First-principles data

| Crystal | Symmetry | Functional | Result |
|---|---|---|---|
| MoFe2B2 | Pmc21 | a learned potential, quasi-harmonic to first order, on a structure that the potential relaxed and DFT didn't | mean linear thermal expansivity at 300 K calculated with a machine-learned force field (MLFF) 6.5 ppm/°C; average coefficient of linear thermal expansion between 300 and 1000 K from a machine-learned interatomic potential 7.7 ppm/°C; mean Grüneisen constant at 300 K using a machine-learned force field 1.42; thermal pressure coefficient αK_T at 300 K (MLIP) 4.77 MPa/K; linear thermal expansion coefficient along the a axis at 300 K from a machine-learning potential 7.9 ppm/°C; α_b (300 K, MLIP) 5.6 ppm/°C |
| K₃ScB₂O₆ | Pnnm | a learned potential, quasi-harmonic to first order, on a structure that the potential relaxed and DFT didn't | mean linear thermal expansivity at 300 K calculated with a machine-learned force field (MLFF) 8.4 ppm/°C; mean Grüneisen constant at 300 K using a machine-learned force field 0.94; thermal pressure coefficient αK_T at 300 K (MLIP) 2.05 MPa/K; linear thermal expansion coefficient along the a axis at 300 K from a machine-learning potential -0.6 ppm/°C; α_b (300 K, MLIP) 24.1 ppm/°C; coefficient of linear thermal expansion parallel to c at 300 K (machine learning force field) 1.8 ppm/°C |
| Y₄Pd₃ | I4̄3d | a learned potential, quasi-harmonic to first order, on a structure that the potential relaxed and DFT didn't | mean linear thermal expansivity at 300 K calculated with a machine-learned force field (MLFF) 11.2 ppm/°C; average coefficient of linear thermal expansion between 300 and 1000 K from a machine-learned interatomic potential 11.4 ppm/°C; mean Grüneisen constant at 300 K using a machine-learned force field 1.49; thermal pressure coefficient αK_T at 300 K (MLIP) 2.55 MPa/K; linear thermal expansion coefficient along the a axis at 300 K from a machine-learning potential 11.2 ppm/°C; α_b (300 K, MLIP) 11.2 ppm/°C |
| MgNb2Ni3P3 | Pnma | a learned potential, quasi-harmonic to first order, on a structure that the potential relaxed and DFT didn't | mean linear thermal expansivity at 300 K calculated with a machine-learned force field (MLFF) 9.7 ppm/°C; average coefficient of linear thermal expansion between 300 and 1000 K from a machine-learned interatomic potential 10.5 ppm/°C; mean Grüneisen constant at 300 K using a machine-learned force field 1.96; thermal pressure coefficient αK_T at 300 K (MLIP) 5.53 MPa/K; linear thermal expansion coefficient along the a axis at 300 K from a machine-learning potential 9.6 ppm/°C; α_b (300 K, MLIP) 10.1 ppm/°C |
| CaHo3C | Pm-3m | PET-OMat, quasi-harmonic to first order (on a structure that the potential relaxed and DFT didn't) | mean linear thermal expansivity at 300 K calculated with a machine-learned force field (MLFF) 17.9 ppm/°C; average coefficient of linear thermal expansion between 300 and 1000 K from a machine-learned interatomic potential 18.6 ppm/°C; mean Grüneisen constant at 300 K using a machine-learned force field 1.84; linear thermal expansion coefficient along the a axis at 300 K from a machine-learning potential 17.9 ppm/°C; α_b (300 K, MLIP) 17.9 ppm/°C; coefficient of linear thermal expansion parallel to c at 300 K (machine learning force field) 17.9 ppm/°C |
| Ca₂NiAg₂Zn₄ | Cm | PET-OMat, quasi-harmonic to first order (on a structure that the potential relaxed and DFT didn't) | mean linear thermal expansivity at 300 K calculated with a machine-learned force field (MLFF) 21.6 ppm/°C; mean Grüneisen constant at 300 K using a machine-learned force field 1.86 |
| CaAuAs | P-62m | PET-OMAD, quasi-harmonic to first order (on a structure that the potential relaxed and DFT didn't) | mean linear thermal expansivity at 300 K calculated with a machine-learned force field (MLFF) 22.3 ppm/°C; mean Grüneisen constant at 300 K using a machine-learned force field 2.78; linear thermal expansion coefficient along the a axis at 300 K from a machine-learning potential 21.0 ppm/°C; α_b (300 K, MLIP) 21.0 ppm/°C; coefficient of linear thermal expansion parallel to c at 300 K (machine learning force field) 24.7 ppm/°C |
| Li4MnZr2Br12 | C2/m | a learned potential, quasi-harmonic to first order, on a structure that the potential relaxed and DFT didn't | mean linear thermal expansivity at 300 K calculated with a machine-learned force field (MLFF) 32.5 ppm/°C; mean Grüneisen constant at 300 K using a machine-learned force field 1.16; thermal pressure coefficient αK_T at 300 K (MLIP) 1.78 MPa/K |